Calculated properties

formula & case & method & remark & avg. ICOHP of intact Si–Ge/Si–Si back bonds, before modification, surface Si binding 1 added O [eV] & modified-surface average ICOHP of uncleaved back bonds to germanium and silicon, for surface silicon bound to 1 of the introduced oxygen atoms [eV] \\
\hline
(2×1)-reconstructed Si$_{0.5}$Ge$_{0.5}$(100) surface with every dimer atom capped by a single Cl, after adsorbing 0.8 × 10¹⁴ O atoms/cm² & 1.23 nm^2 surface supercell & r2SCAN+rVV10 & a rebuilt layer, which a real surface needn't reach; from a provisional projection; one random arrangement of the alloy & -5.25 & -5.40 \\